DFT results

| Crystal | Space group | System | Functional | Remark | Result |
|---|---|---|---|---|---|
| SrAg$_2$SeTe | P3m1, trigonal | - | PET-OMAD-S (machine-learned potential) | - | volume 26 Å³ per atom |
| Ir$_5$Ag | P4/mmm, tetragonal | using the Ir$_5$Cu cell parameters | r2SCAN | - | density of states within about 0.2 eV of the Fermi level 0.829 states/eV per atom; shear modulus (Hill average) 197.6 GPa; Young's modulus (Hill average) 509.7 GPa; elastic constant C11 689.3 GPa; elastic constant C12 224.9 GPa; elastic constant C13 309.3 GPa |
| CrCo$_3$S$_4$ | P$\bar{4}$3m, cubic | +2% isotropic strain within the (001) plane | r2SCAN | doubtful: the average over energy may be far from the value at the Fermi level itself, and can even change the other way | density of states within about 0.2 eV of the Fermi level 0.835 states/eV per atom |
| InBi | P4/nmm, tetragonal | +2.4% isotropic strain within the (110) plane | HSE12 | doubtful: the k-mesh, or the interpolation on it, may be too coarse | density of states within about 0.2 eV of the Fermi level 0.113 states/eV per atom |
| TaV$_7$ | I4/mmm, tetragonal | at p = 12 GPa | HSE06 | - | computed band gap 0.0 eV |
| CaGa$_2$ | R$\bar{3}$m, rhombohedral | - | WC | - | density of states within about 0.2 eV of the Fermi level 0.478 states/eV per atom; mean Fermi velocity 7.012 10⁵ m/s |
| Sc4AsTeSeS | Imma, no. 74 | Imma order with 50% unlike pairs | r2SCAN | - | density 4.899 g/cm³; mean distance to the nearest neighbour 2.669 Å; lattice constant a 7.742 Å; lattice constant b 7.836 Å; lattice constant c 11.03 Å |
| Co2AuCu2In | P3m1 | - | MS-B86bl | doubtful: it includes the strain energy of another functional's geometry | formation energy 0.1 eV per atom |
| InAl$_2$N$_2$Sb | P3m1, trigonal | - | HSE06 | doubtful: it includes the strain energy of another functional's geometry | formation energy -0.2 eV per atom |
| HfZrSn$_2$S$_8$ | C2/m, monoclinic | -2.4% isotropic strain within the (001) plane | SevenNet-l3i5 (machine-learned potential) | - | volume 23 Å³ per atom |
| V10Ru | C2/m | -1% biaxial strain in the (001) plane | HSE06 | - | computed band gap 0.0 eV |
| Nb2W3S2Se8 | P3m1 | - | MVS | - | computed band gap 0.0 eV |
| Pb2SnZn2Se5 | I4mm | - | PET-OMat-S (machine-learned potential) | - | volume 26 Å³ per atom |
| SiF$_4$ | C2/c, monoclinic | +1% isotropic strain within the (001) plane | HSE06+D3 | - | computed band gap 10.3 eV |
| PbZn$_6$Te$_7$ | R3m, rhombohedral | - | MACE-MPA-0 (machine-learned potential) | without LO-TO splitting | highest zone-center phonon frequency 177 cm⁻¹ |
| UReB$_3$ | P6$_3$/mmc, hexagonal | +1.2% isotropic strain within the (0001) plane | HSE06 | - | computed band gap 0.0 eV |
| CrMn$_3$Ni$_2$ | Amm2, orthorhombic | - | PBEsol | doubtful: two programs disagree under PBEsol | extinction coefficient at 589 nm 5.682; extinction coefficient at 193 nm 2.225 |
| MgTaIr2 | Fm-3m | - | PET-OMat-S (machine-learned potential) | - | formation energy -0.5 eV per atom |
| Sr2CaBr6 | C2/m | - | r2SCAN0 | - | computed band gap 6.5 eV |
| Ca$_2$ScTaO$_6$ | Fm$\bar{3}$m, cubic | - | PBEsol | - | volume 13 Å³ per atom |
| tetragonal BeAg2SnSe4 | I-4, no. 82 | - | HSE06 | doubtful: it includes the strain energy of another functional's geometry | formation energy -0.5 eV per atom |
| Mn2Co21B6 | Fm-3m | +0.75% biaxial strain in the (001) plane | PBEsol | - | density 8.589 g/cm³; mean distance to the nearest neighbour 2.084 Å; shortest distance from Mn to its first shell of neighbours 2.326 Å; longest distance from Mn to its first shell of neighbours 2.326 Å; strain normal to the (001) plane -0.655 % |
| Y$_4$BiS$_3$ | I4/mmm, tetragonal | - | r2SCAN+SOC | - | density of states within about 0.2 eV of the Fermi level 0.419 states/eV per atom |
| K$_3$MnCl$_5$ | I4/mcm, tetragonal | nonmagnetic calculation | LDA | doubtful: it includes the strain energy of another functional's geometry | energy relative to the ferromagnetic start 2697 meV per Mn atom |